First-principles data

At the rSCAN level, gallium(II) sulfide (R-3m) (pressure: 2 GPa) shows a hole eff. mass (directional harmonic avg.) of 0.405 m0.

According to HSE06, CsCl-type strontium telluride (pressure: 3 GPa) has a threshold energy for strong absorption (10 per micrometer) of 2.484 eV, a reflectivity R(λ = 589 nm) of 25.21 %, a refractive index at 589 nm of 3.017, an absorption index k at 589 nm of 0.037, a refractive index at 193 nm of 1.646 and an absorption index k at 193 nm of 2.193. In the lab, SrTe (Fm-3m) at ambient pressure shows a refractive index of 2.46 (at 535 nm).

According to r2SCAN, Li4CrFe3O8 (P2/m) ((001) biaxial strain, ε = -1.6%) has a largest single-site spin moment (m_max) of 4.099 μB, an energy relative to the unstrained structure of 6.144 meV/atom and an average in-plane stress (tensile positive) of -6.613 GPa.

At the r2SCANh level, K4NaLiB2P4 (Cm) shows a calculated Eg^dir of 2.785 eV and a median energy of optical transitions of 5.243 eV.

According to PBEsol, CuAlF6 (P-3) ((0001) biaxial strain, ε = -0.8%) (remark: doubtful) has a net spin moment of 0.08 Bohr magnetons per atom.

According to rVV10, C2H8ClN5O (P-1) (uniaxial [001] strain of -3%) (remark: doubtful) has a me* of 4.08 m0.

According to MACE-MPA-0 (machine-learned potential), TlMgBiI6 (P312) has an enthalpy of formation of -0.87 eV per atom.

According to PET-OMat-S (machine-learned potential), SrZrSO6 (P312) has a lowest zone-center optical phonon frequency (negative if imaginary) of 67.40 cm⁻¹.

According to vdW-DF3-opt1, indium(I) selenide (Fmm2) has a D(E) averaged from about 0.2 eV below to about 0.2 eV above EF of 0.255 states/eV per atom and a ⟨vF⟩ of 6.655 10⁵ m/s.

At the SevenNet-l3i5 (machine-learned potential) level, MgHg5Se6 (R32) shows an enthalpy of formation of -0.29 eV per atom.

At the HISS level, TiNb3S4Se4 (P3m1) shows a calculated bandgap energy of 0.00 eV.

At the HSE06 level, Ca4Ti3O10 (I4/mmm) shows an average volume per atom of 11.8 A^3/atom.

At the PBEsol level, Cr4Zn2CAs (P-3m1) shows a bulk elastic modulus of 175 GPa.

According to PBEsol, MnFe2PtNi2 (Pmmm) has a net spin moment of 1.68 Bohr magnetons per atom.

At the PBEsol level, CeFeSi (P4/nmm) (+2.25% (001) biaxial strain, out-of-plane dimension fixed) shows an average nearest-neighbor distance ⟨dNN⟩ of 2.528 angstrom, a d_min(Fe–first shell) of 2.355 angstrom and a maximum first-shell Fe–neighbour separation r_max of 2.355 angstrom.

According to r2SCANh, ordered Ta1.5Nb0.5O3 (P-1) (uniaxial [100] strain of +2.4%) has a calculated Eg^dir of 1.101 eV.

According to PBEsol, Ti3IrNi3Si5 (R3m) has a crystal density of 6.201 g/cm3, an average nearest-neighbor distance ⟨dNN⟩ of 2.369 angstrom, a unit-cell parameter a of 3.878 angstrom, a unit-cell edge length c of 40.23 angstrom and a ⟨d⟩ from the Ti site to its 10 NNs of 2.675 angstrom.

At the HSE06 level, VPdAu (Pmmm) shows a calculated bandgap energy of 0.00 eV.

According to HSE06, Sc4CoCu2Ga (R-3m) ((10-10) biaxial strain, ε = -2.4%) has an average volume per atom of 16.6 A^3/atom.

At the HSE06 level, Mn7Ga2O6 (C2/m) shows a net spin moment of 2.09 Bohr magnetons per atom.

According to r2SCAN, KCu4S3 (P4/mmm) ((001) biaxial strain, ε = +2%) has an average volume per atom of 17.6 A^3/atom.

At the HSE06 level, MnZnCu2Te4 (P-42m) (remark: not the ground state) shows a net spin moment of 0.00 Bohr magnetons per atom.

At the r2SCAN level, Si2C3 (C2/m) (uniaxial [100] strain of +1%) shows a me* of 0.56 m0.

At the PBEsol level, HfFe2B2 (I4/mmm) ((001) biaxial strain, ε = +0.75%) shows an average volume per atom of 10.2 A^3/atom.